| Crystal | Symmetry | Case | Method | Remark | Result |
|---|---|---|---|---|---|
| pristine RuAl (110) facet | - | F atom (bonded to Ti, and to Al of the surface; one of 2 alike) of intact adsorbed TiF4, at a coverage of 1.00/nm² | r²SCAN on r²SCAN+rVV10 geometries | - | Bader charge on F in the ground state -0.84 e; q_Bader(F) with the core hole (hole charge included) -0.10 e; core-hole-induced increase in the adsorbate's Bader electron count (overestimates CT) 0.42 |
| gas-phase reaction HfCl4(OH2) → HfCl4 + H2O | - | - | PBE0-D3(BJ) | - | R(Hf-O_LG) in the reactant, LG = leaving group 2.346 Å; Wiberg-Mayer bond order to the leaving group (total) 0.28; relaxed bond force constant k_relaxed for the bond that dissociates 63 N/m; Bader charge of the leaving ligand in the reactant 0.04 e; electronic dissociation energy to unrelaxed fragments 95 kJ mol⁻¹ |
| HI adsorbate on a fluorinated m-HfO2(-111) slab, 18.3 F atoms/nm² | - | molecularly adsorbed at 0.76 per nm² | ωB97M-V//r²SCAN+rVV10 | not checked against measurements; the surface is metastable, as it has a lower form; a bond of the surface opens | energy of adsorption, negative when adsorption is favorable -0.39 eV |
| initially bare W(110), after adsorbing 14.2 Cl per nm² | - | reaction 1/2 Cl2(g) → Cl(surface), 0.85 nm² cell | RPBE//r²SCAN+rVV10 | r2SCAN+rVV10 missed its lab check; a rebuilt layer, which a real surface needn't reach | mean differential reaction energy over the range from zero to this coverage -1.54 eV; ΔE_r averaged over the coverage interval starting at 10.6 nm⁻² and ending at this coverage -0.61 eV |
| Sb adatom on free-standing 1L 1H-MoSe2 with one top-face Se atom exchanged for O | - | - | RPBE on r²SCAN+rVV10 geometries | the same calculation in r2SCAN+rVV10 missed its lab check | binding energy at the most stable site, relative to the free atom (positive = bound) -0.10 eV; energy at the penetration transition state, referenced to the free atom 4.70 eV; energy at the most stable site relative to an adatom on the pristine sheet 0.03 eV; transition-state energy for passing through the sheet, relative to an adatom on the pristine sheet 4.63 eV |
| wurtzite GaN co-doped with Mg (37.5% of cation sites) and W (12.5% of cation sites) | - | fully relaxed, single Ga24Mg18W6N48 SQS | r²SCAN+rVV10 | - | crystal density 5.502 g/cm^3 |
| the aqueous conversion of [WO2F(OH)2(H2O)]⁻ (distorted octahedral, singlet) to [WO3F]⁻ (tetrahedral, singlet) | - | balanced by liquid water | ωB97M-V/SMD//B3LYP-D4 with no outer waters | not checked against measurements | standard Gibbs energy change at 25 °C 5.0 kJ mol⁻¹ |
| Ga-Zn-O in the amorphous phase (Ga:Zn at. ratio 1:1) | - | O atom (bonded to 1 Ga and 2 Zn; 2.48 Å from the defect) at interstitial H (charge +1; as a hydroxyl; nearest metals Zn at 2.3 Å, Zn at 2.4 Å, Zn at 2.5 Å, Zn at 2.8 Å and Zn at 3.2 Å) | r²SCAN | not checked against measurements; a learned potential made the glass; without the cell's charged background, about 0.2 eV higher per unit of positive charge; with the core hole its sign may differ | ΔE_B(O 1s, initial state) with respect to the pristine-film O average -0.36 eV; O 1s binding energy shift without final-state effects, relative to the same atom in the absence of the defect 0.29 eV |
| [Fe(H2O)6]³⁺(aq) + CH4N2O(aq) ⇌ [Fe(CH4N2O)(H2O)5]³⁺(aq) + H2O | - | ligand, in any protonation state: urea | PBE0-D3(BJ)/SMD//B3LYP-D4 with 12 explicit outer waters | the same calculation in ωB97M-V/SMD missed its lab check; the method's mean absolute error on like measurements is 2.2 log units | log10 of the complex formation constant at 25 °C 3.2 |
| Al-substituted rutile TiO2 (16-f.u. supercell, 2 Al_Ti, 1 oxygen vacancy) | - | (110) film, biaxial strain ε = +1%, minimum-energy configuration among those sampled, Cm space group, ideal rutile coordinates with a ≤ b | GGA-PBEsol | not checked against measurements; the rutile cell can't hold a distortion that may lower it; for one orientation of the dopants; undoped rutile TiO2 comes out much too soft; includes local shifts around the defects | polar displacement parallel to a averaged over titanium sites 0.037 Å; mean polar off-centring of titanium along the b axis 0.037 Å; average polar displacement of Ti along c 0.060 Å |
| gaseous TiCl3(OH)⁻ | - | doublet, anion of: trichloro(hydroxo)titanium | ωB97X-D3(BJ) | - | Hirshfeld atomic charge of Ti 0.31 e; minimum Hirshfeld charge on a single Cl atom -0.36 e; most positive chlorine Hirshfeld atomic charge -0.33 e; charge on the hydroxy group from Hirshfeld population analysis -0.25 e; Hirshfeld spin population on the Ti atom 0.90; lowest integrated spin density on a single Cl atom (Hirshfeld partitioning) 0.02 |
| the gas-phase ion-pair formation e⁻ + MoCl2(NCMe) → MoCl2⁻ + MeCN⁺ + e⁻ | - | NCMe: acetonitrile | CCSD(T)//ωB97X-D3(BJ) | not checked against measurements; some of this molecule's thresholds have a large triples correction | 0 K thermochemical limit for the reaction 11.42 eV |
| process H2O2 + Nb(O)(OH)2(NHNb(O)(OH)2) → Nb(O)(OH)2(NH2) + Nb(O)(OH)2(OOH) in the aqueous phase | - | undissociated solutes at 1 mol L⁻¹ in pure water, no explicit solvent molecules | PBE0-D3(BJ)/SMD//B3LYP-D4 | checked against only a few measurements | free energy of reaction ΔG_r (T = 25 °C) -46.6 kJ mol⁻¹ |
| lone cadmium atom on a free-standing one-layer 1T-PtSe2 membrane with one missing Se atom in the top face | - | - | r²SCAN+rVV10 | not checked against measurements; assumes that the spin changes freely | E_a for penetration of the sheet from above, from the landing site 1.98 eV; energy barrier for penetration through the sheet from below, measured from the landing site 0.74 eV |
| gas-phase dissociative electron attachment e⁻ + GeMeBr3 → GeBr3 + CH3⁻ | - | - | ωB97M-V//ωB97X-D3(BJ) | not checked against measurements | 0 K thermochemical limit for the reaction 3.12 eV |
| amorphous SiO2 with 4.1 OH per nm², carrying the product of O-H* + Ru(EtCp)(dmpd) → O-Ru(EtCp)* + Hdmpd | - | H2 adsorbed, in-plane cell area 1.45 nm² | rev-vdW-DF2//r²SCAN+rVV10 | not checked against measurements; one patch of a glass that a learned potential made; the precursor's own reaction is doubtful; the slab has a lower form | adsorption energy for molecular (undissociated) adsorption, negative if favorable -0.35 eV |
| a free-standing (101) film of 4 cation layers cut from polar orthorhombic (Pca21) ZrO2 | - | polar axis c, with 1 × (OH⁻ added on the positive face and H⁺ added on the negative face) per 37 Å² cell | r²SCAN+rVV10 | not checked against measurements | polar displacement at the film center normalized to the bulk value (along the bulk polar direction) 132 %; size of the in-plane polar shift between the cation and anion sublattices in the middle of the film 0.254 Å; mid-film polar displacement δ_z (cations relative to anions, z toward the positive face) 0.286 Å |
| oxygen interstitial near the heterointerface of an amorphous Al2O3 film on amorphous InGaZn4O7 | - | in a-InGaZn4O7, 0.6 Å from interface 2, bonded to 1 In, 1 O and 1 Zn for q = 0, to 1 Al, 2 In and 1 Zn for q = -2 | r²SCAN | one site in one model; a metastable level in HSE06; the glass itself may hold the carrier; not converged with the cell's size; the same calculation in HSE06 missed its lab check | 0/-1 trap level above the valence band edge of amorphous InGaZn4O7 0.71 eV; -1/-2 trap level above the valence band edge of amorphous InGaZn4O7 0.60 eV |
| wurtzite Al0.67Sc0.33N in which Mg replaces 12.5% of the cations and 4.17% of the N sites are left vacant for charge compensation | - | fully relaxed, single Al26Sc16Mg6N46 SQS | r²SCAN+rVV10 | - | clamped static relative permittivity perpendicular to the c axis 9.80; static dielectric constant along c at fixed strain 14.88 |
| dissociation of adsorbed HCHO into adsorbed CH2 and O on the N/Ti-terminated TiN(100) surface | - | - | optB88-vdW//rev-vdW-DF2 | the same calculation in rev-vdW-DF2 missed its lab check; the barrier may be too low, as DFT didn't follow the whole path | activation energy (E_a) relative to the adsorbed reactant state 0.94 eV; transition-state energy relative to the gas-phase reactant -0.46 eV |
| Al diffusion along the coincidence interface of Cu(111) with Ta-terminated WC-type TaN(0001) | - | matched at 4:3 surface cells, rotated by 30°, TaN strained by -0.6% and -0.6% | GGA-PBEsol | the same calculation in r2SCAN missed its lab check; an idealized interface | solute segregation energy from the preferred site in bulk copper (negative for binding) -0.10 eV |
| Ta3N5 | Cmcm | interstitial Zn | DD-RSH-CAM | - | minimum Zn–N interatomic distance in charge state +2 2.19 Å |
| amorphous InGaZnO4 of low density (5.24 g/cm³) | - | O atom (neighbours Ga at 1.85 Å (which has 4 O), Ga at 1.93 Å (5 O), Zn at 2.12 Å (4 O), In at 2.25 Å (6 O); 3.6 Å from the defect) at an O vacancy (charge 0; the missing O was bonded to 2 In and 1 Ga; nearest metals In at 1.7 Å, In at 1.8 Å, Ga at 2.2 Å, Ga at 2.9 Å and In at 3.4 Å) | HSE06 on r²SCAN geometries | such values missed their lab check; a learned potential made the glass; the sign means little, as η is near 1 | ¹⁷O quadrupolar coupling constant C_Q 3.02 MHz; EFG asymmetry parameter η 0.97 |
| the reaction HI* + Br* → HBr* + I* on Mo(110) precovered with 6.2 Br per nm² | - | 1.12 nm² cell | optB88-vdW//rev-vdW-DF2 | not checked against measurements | reaction energy for separately adsorbed reactants and products -0.01 eV |
| interstitial O in amorphous In-Ga-Zn oxide (In:Ga:Zn = 1:3:6) | - | at a site where it rests at charge 0 as a peroxide ion, with O bonded to Zn at 1.92 Å, Zn at 1.95 Å, Zn at 2.24 Å, and O bonded to Zn at 1.98 Å, Zn at 2.10 Å, Fermi level at the conduction band minimum, against ½O2 | HSE | a learned potential made the glass; not checked against measurements, and a related check on crystals missed; one site in one model | energy of formation for charge state 0 1.20 eV |
| graphite(0001) | - | one impact of a neutral 56 eV Ar atom, incident along the normal, on a line that passes 0.70 Å from C at the top and 0.72 Å from C at the top, slab at 0 K, depths below the host's highest atom, negative above it | r²SCAN molecular dynamics | one trajectory, not a mean | distance from the projectile to the nearest atom at 27.4 fs 1.91 Å; distance from the projectile to the nearest atom at 38.1 fs 2.22 Å; distance from the projectile to the nearest atom at 149.8 fs 2.55 Å; distance from the projectile to the nearest atom at 326.8 fs 2.50 Å; distance from the projectile to the nearest atom at 480.6 fs 3.38 Å; distance from the projectile to the nearest atom at 693.3 fs 4.86 Å |
| the gas-phase dissociative ionization e⁻ + Cr(acac)2 → Cr(acac)⁺ + acac + 2 e⁻ | - | acac: acetylacetonato | ωB97M-V//ωB97X-D3(BJ) | not checked against measurements | 0 K thermochemical limit for the reaction 10.94 eV |
| gaseous Mg(EtCp)2 | - | name: bis(ethylcyclopentadienyl)magnesium | binary-encounter-Bethe (BEB) theory on Hartree-Fock orbitals with an ωB97M-V threshold | not checked against measurements | electron-impact total ionization cross section (TICS) at 50 eV 32.6 Å²; electron-impact total ionization cross section (TICS) at 70 eV 34.3 Å²; electron-impact total ionization cross section (TICS) at 100 eV 33.2 Å²; electron-impact total ionization cross section (TICS) at 200 eV 26.0 Å²; electron-impact total ionization cross section (TICS) at 500 eV 15.1 Å²; electron-impact total ionization cross section (TICS) at 1000 eV 9.15 Å² |
| Hf0.5Zr0.5O2:Ge (Pca2₁, Ge on 3.12% of cation sites) | - | zero stress, single Zr16Hf15GeO64 SQS, homogeneous polarization switching via the tetragonal phase | HSE06 on r²SCAN+rVV10 geometries | - | calculated E_gap (at the transition state) 5.9 eV |
| amorphous In-Ga oxide (In:Ga = 3:1) | - | In atom (bonded to 7 O; 3.87 Å from the defect) at an O vacancy holding two H (charge 0; as two H on metals; the missing O was bonded to 1 In and 2 Ga; nearest metals Ga at 1.8 Å, In at 2.2 Å, Ga at 2.5 Å, Ga at 2.9 Å and Ga at 3.5 Å) | HSE06 on r²SCAN geometries | such values missed their lab check, which had only other elements; a learned potential made the glass | ¹¹⁵In quadrupole coupling C_Q (eQV_zz/h) 273 MHz |
| w-AlN | - | C_N-Va_N associate, charge +3, spin 1/2, about Cs symmetry, nucleus: N with 4 Al at 1.80 to 1.92 Å, 3.1 Å from the atom with the most spin, mean of 2 alike | DD-PBE0 on HSE06 geometries | - | a_iso(¹⁴N) 0.20 MHz; b(¹⁴N) in A∥ = a + 2b 0.92 MHz; ¹⁴N nuclear quadrupole coupling constant -0.43 MHz; net unpaired spin inside the atomic Voronoi polyhedron 0.013 electrons |
| BH2_ads on rhodium (111) | - | - | rev-vdW-DF2 | - | sum of net atomic Bader charges over the adsorbate 0.13 e; Δφ on adsorption at 1.01 nm² per adsorbate -0.02 eV; upper end of the adsorbate's harmonic vibrational spectrum 2500 cm⁻¹ |